First-principles data

## coherent, periodic multilayer of rock-salt-type MgO and CaO with layers parallel to (111), periodic 1/1 stack of cation planes, vanishing stress tensor, sp. gr. R-3m
PBEsol results
remark: not checked against measurements
calculated energy gap: 4.35 eV

## 5-layer stack of MoS2 in AbA BcB CaC BcB CaC stacking, stacking written from the bottom layer up, anion sites capitalized
rev-vdW-DF2 results
remark: not checked against measurements
calculated energy gap: 0.94 eV

## Mg-doped tetragonal (P42/nmc) Hf<sub>0.5</sub>Zr<sub>0.5</sub>O<sub>2</sub> with Mg on 6.25% of cation sites and compensating vacancies on 3.12% of O sites, lattice-matched to the polar phase's (001) plane under 0% biaxial strain, own minimum-energy orientation, cation disorder from a single Hf<sub>15</sub>Zr<sub>15</sub>Mg<sub>2</sub>O<sub>62</sub> SQS
HSE06 on r2SCAN+rVV10 geometries results
remark: not checked against measurements; the tetragonal cell is distorted, and is tetragonal only on average
calculated energy gap (counting any defect levels): 5.78 eV

## rocksalt (RS) GaN supercell with substitutional doping of 4.17 Be per 100 cations and 4.17 O per 100 anions, no applied stress, one SQS realization with cell contents Ga<sub>46</sub>Be<sub>2</sub>N<sub>46</sub>O<sub>2</sub>
HSE06 on r2SCAN+rVV10 geometries results
remark: this method missed its lab check
calculated energy gap (counting any defect levels): 2.08 eV

## perovskite polymorph of SrTiO<sub>3</sub>, (111) layer lattice-matched to BaSnO<sub>3</sub> by in-plane strain, space group No. 9, Cc
DD-PBE0 on r2SCAN+rVV10 geometries results
remark: not checked against measurements
calculated energy gap: 4.17 eV

## AbA BaB AbA stacked MoSe<sub>2</sub>/MoSe<sub>2</sub>/WSe<sub>2</sub> heterostructure with WSe<sub>2</sub> on top, anion positions in capital letters, lowest plane first, strained to remove the lattice mismatch
rev-vdW-DF2 with spin-orbit coupling results
remark: not checked against measurements
calculated energy gap: 0.89 eV

## layered h-Al<sub>0.67</sub>Sc<sub>0.33</sub>N (constrained flat) doped with 2.08 cat.% Ca and with O on 2.08% of the anion sites, no applied stress, one SQS realization with cell contents Al<sub>31</sub>Sc<sub>16</sub>CaN<sub>47</sub>O
HSE06 on r2SCAN+rVV10 geometries results
remark: this method missed its lab check
calculated energy gap (counting any defect levels): 2.80 eV

## layered hexagonal (held flat) GaN with Ca on 12.5% of the cation sites and compensating vacancies on 4.17% of the N sites, stress-free, one quasi-random Ga42Ca6N46 cell
HSE06 on r2SCAN+rVV10 geometries results
remark: this method missed its lab check
calculated energy gap (counting any defect levels): 1.08 eV

## polar o-HfO<sub>2</sub> with 18.8% of the cations replaced by Al and 4.69% of the O sites left vacant as compensation, zero stress, single Hf<sub>26</sub>Al<sub>6</sub>O<sub>61</sub> SQS, lowest-energy unconstrained switching path found, 32 f.u. reversed
HSE06 on r2SCAN+rVV10 geometries results
remark: the polar phase is strongly distorted
calculated energy gap (at the transition state): 5.65 eV

## La,Al-codoped polar orthorhombic (Pca2_1) HfO<sub>2</sub> with La on 6.25% and Al on 6.25% of the cation sites and compensating vacancies on 3.12% of the O sites, zero stress, single Hf<sub>28</sub>La<sub>2</sub>Al<sub>2</sub>O<sub>62</sub> SQS cell, homogeneous polarization switching with polar and spacer layers interchanged
HSE06 on r2SCAN+rVV10 geometries results
remark: the polar phase is strongly distorted; includes an atom's hop to another site
calculated energy gap (at the transition state): 5.78 eV

## wurtzite Al0.67Sc0.33N with Ga on 16.7% of the cation sites, stress-free, one quasi-random Al24Sc16Ga8N48 cell
LDA results
remark: the same calculation in HSE06 missed its lab check
calculated energy gap (counting any defect levels): 3.19 eV

## anatase TiO<sub>2</sub> co-doped with 2 Ga and 1 Mo on Ti sites per 8 formula units, most stable ordering identified (Cm), optimized at zero stress
DD-PBE0 on r2SCAN+rVV10 geometries results
remark: not checked against measurements
calculated energy gap: 3.68 eV